Computed values

Crystal, Case, Functional, Remark, Result
a-In–Ga–Zn–O with cation ratio In:Ga:Zn = 3:1:2, "O atom (bonded to 2 In and 1 Zn; 3.94 Å from the defect) at an O vacancy (charge +2; the missing O was bonded to 1 In, 2 Ga and 1 Zn; nearest metals Zn at 2.2 Å, Ga at 2.3 Å, Ga at 2.4 Å, In at 2.5 Å and Zn at 3.4 Å)", r²SCAN, such values missed their lab check; a learned potential made the glass, ¹⁷O NMR quadrupolar coupling parameter C_Q 4.09 MHz; EFG asymmetry parameter η 0.02
amorphous oxide of In and Zn in the atomic ratio 1:1, "O atom (bonded to 2 In and 1 Zn; 3.66 Å from the defect) at interstitial H (charge -1; as a hydroxyl; nearest metals Zn at 2.3 Å, In at 2.5 Å, Zn at 2.5 Å, Zn at 2.7 Å and In at 3.0 Å)", r²SCAN, "not checked against measurements; a learned potential made the glass; it may ionize in a larger cell; metals trap two of the electrons, and in HSE06 such forms are almost never as stable as charge +1; includes a lasting rearrangement of the glass; without the cell's charged background, about 0.2 eV higher per unit of positive charge; with the core hole its sign may differ", "ΔE_B(O 1s, initial state) with respect to the pristine-film O average -0.52 eV; initial-state O 1s core-level shift (CLS) from the same atom's binding energy in the pristine structure 0.12 eV"